{"compound": "monoclinic ZrO2", "space_group": "P21/c", "system": "interstitial N, net spin 1 μB at charge -2 and 0 μB at charge -3", "method": "HSE06", "remark": "one charge is never the lowest (negative U); the carrier changes its orbital on the way; the host also self-traps holes; from an extrapolated curve; such barriers missed their lab check, and real ones can be far lower", "hole capture barrier Eb (classical, CCD, initial charge state q = -3) [eV]": 0.25}